We ran r2SCAN on r2SCAN+rVV10 geometries on a surface Hf atom (bonded to 6 O, and to O of the adsorbate; 0.9 Å below the adsorbate-free surface's top heavy atom; one of 3 alike) beside reacted dicobalt hexacarbonyl tert-butylacetylene (rearranged) on bare monoclinic HfO2(-111) (coverage 0.76 per nm²) (remark: other products may be lower; less sure, as electrons probably drifted into a level that the hole pulls down) and found that its Bader charge of Hf (with the core hole, counting its charge) is 2.78 e.